Computed values

Compound; Symmetry; System; Theory; Remark; Result
ScInN2; P4/mmm; (110) surface, 4.5 Å film; PBE; -; VBM depth below vacuum 3.61 eV
w-boron nitride(11-20) slab; -; d_slab = 6.4 Å; PBEsol; -; VBM depth below vacuum 6.54 eV
CoCuSi4; R-3m; (11-20) surface, 5.8 Å film; PBEsol; doubtful; DOS within ~0.2 eV of EF 0.514 states/eV per atom
ferroelectric LiTaO3; R3c; (11-20) surface, 7.7 Å film; HSE06@PBE; -; VBM depth below vacuum 8.19 eV
ordered Sn₀.₅Si₀.₅O₂; P2₁, no. 4; -; MACE-MPA-0+D3(BJ) (machine-learned potential); -; "Hill shear modulus 26.79 GPa; VRH-averaged elastic modulus E 61.32 GPa; isotropic Poisson ratio (VRH) 0.144; aggregate compressional wave velocity VP 4.039 km/s; polycrystalline transverse sound velocity 2.604 km/s; elastic-constant Debye temperature TD 346.9 K"
ordered CuCl₀.₅Br₀.₅; Pmc2₁, no. 26; -; PBEsol; -; cell volume per atom 20.1 A^3/atom
antiperovskite Sc₃InN; Pm-3m, no. 221; -; r2SCAN; -; compression modulus 113 GPa
Mg₄SSeTe₂; Pm, no. 6; point defect Bi_Se, 1 out of 4; PBE; doubtful; "total magnetization of the cell 0.333 μ_B; highest spin moment of any atom 0.096 μ_B"